First-principles data

Compound & Symmetry & Method & Remark & Formation energy [eV/atom] \\
\hline
MnFeGe$_2$ & P6/mmm & DFT (PBE) & doubtful: it includes the strain energy of another functional's geometry & -0.10 \\
Cu3Au-type Ag$_3$Au & - & revPBE & - & -0.05 \\